the gas-phase oxidative addition Ru(chd)(CO)2 + NH3 → RuH(NH2)(chd)(CO)2 (chd: 1,3-cyclohexadiene) was studied in ωB97M-V//ωB97X-D3(BJ), where its transmission coefficient κ (Eckart tunneling, highest TS, 100 °C) equals 1.9, its transmission coefficient κ (Eckart tunneling, highest TS, 200 °C) equals 1.5, its transmission coefficient κ (Eckart tunneling, highest TS, 300 °C) equals 1.3 and its transmission coefficient κ (Eckart tunneling, highest TS, 400 °C) equals 1.2.
the gas-phase silylation Ta((CH3)3CN)(N(CH3)2)3 + Si2H6 → Ta((CH3)3CN)(N(CH3)2)2(SiH3) + SiH3N(CH3)2 was studied in ωB97M-V//ωB97X-D3(BJ), where its transmission coefficient κ (Eckart tunneling, highest TS, 100 °C) equals 1, its transmission coefficient κ (Eckart tunneling, highest TS, 200 °C) equals 1, its transmission coefficient κ (Eckart tunneling, highest TS, 300 °C) equals 1 and its transmission coefficient κ (Eckart tunneling, highest TS, 400 °C) equals 1.
Within ωB97M-V//ωB97X-D3(BJ), the gas-phase reaction Si(CH3)3(NHSi(CH3)3) + Si(CH3)(OSiH3)3 → Si(CH3)4 + Si(CH3)3(NHSi(OSiH3)3) (second reactant: a molecular model of a methyl; surface modeled: a low-k organosilicate) is found to have a transmission coefficient κ (Eckart tunneling, highest TS, 100 °C) of 1.1, a transmission coefficient κ (Eckart tunneling, highest TS, 200 °C) of 1, a transmission coefficient κ (Eckart tunneling, highest TS, 300 °C) of 1 and a transmission coefficient κ (Eckart tunneling, highest TS, 400 °C) of 1.
the gas-phase ligand exchange MoO2Cl2 + SiH2Cl2 → MoH(O)2Cl + SiHCl3 was studied in ωB97M-V//ωB97X-D3(BJ), where its transmission coefficient κ (Eckart tunneling, highest TS, 100 °C) equals 1, its transmission coefficient κ (Eckart tunneling, highest TS, 200 °C) equals 1, its transmission coefficient κ (Eckart tunneling, highest TS, 300 °C) equals 1 and its transmission coefficient κ (Eckart tunneling, highest TS, 400 °C) equals 1.
Within ωB97M-V//ωB97X-D3(BJ), the gas-phase reaction WF6 + HOSiH2OSiH2OH → W(OSiH2OSiH2OH)F5 + HF (path: proton relay through the neighboring OH; second reactant: a molecular model of a pair of neighbouring silanols; surface modeled: silica) is found to have a transmission coefficient κ (Eckart tunneling, highest TS, 100 °C) of 1.1, a transmission coefficient κ (Eckart tunneling, highest TS, 200 °C) of 1, a transmission coefficient κ (Eckart tunneling, highest TS, 300 °C) of 1 and a transmission coefficient κ (Eckart tunneling, highest TS, 400 °C) of 1.
Within ωB97M-V//ωB97X-D3(BJ), NH3 oxidative addition to [Ru(dmbd)(CO)2] forming [RuH(dmbd)(NH2)(CO)2] in the gas phase (dmbd: 2,3-dimethylbutadiene) is found to have a transmission coefficient κ (Eckart tunneling, highest TS, 100 °C) of 1.7, a transmission coefficient κ (Eckart tunneling, highest TS, 200 °C) of 1.4, a transmission coefficient κ (Eckart tunneling, highest TS, 300 °C) of 1.2 and a transmission coefficient κ (Eckart tunneling, highest TS, 400 °C) of 1.2.
Within ωB97M-V//ωB97X-D3(BJ), the reaction of ZnCl2 with Si2H6 to form Zn(SiH3)Cl and SiH3Cl in the gas phase is found to have a transmission coefficient κ (Eckart tunneling, highest TS, 100 °C) of 1, a transmission coefficient κ (Eckart tunneling, highest TS, 200 °C) of 1, a transmission coefficient κ (Eckart tunneling, highest TS, 300 °C) of 1 and a transmission coefficient κ (Eckart tunneling, highest TS, 400 °C) of 1.
the gas-phase oxidative addition Ir(acac)(CO)2 + SiH2Cl2 → IrH(SiHCl2)(acac)(CO)2 (acac: acetylacetonate) was studied in ωB97M-V//ωB97X-D3(BJ), where its transmission coefficient κ (Eckart tunneling, highest TS, 100 °C) equals 1, its transmission coefficient κ (Eckart tunneling, highest TS, 200 °C) equals 1, its transmission coefficient κ (Eckart tunneling, highest TS, 300 °C) equals 1 and its transmission coefficient κ (Eckart tunneling, highest TS, 400 °C) equals 1.